Within RPBE at r2SCAN's lattice, a complex of N at the O position and an O-site vacancy in indium gallium zinc oxide (InGaZnO$_4$) (P2/m, no. 10) (Ga and Zn arranged in rows, Cs-symmetric defect in the +1 charge state) is found to have an average N–Ga bond length over 2 bonds to the defect N of 1.873 Å.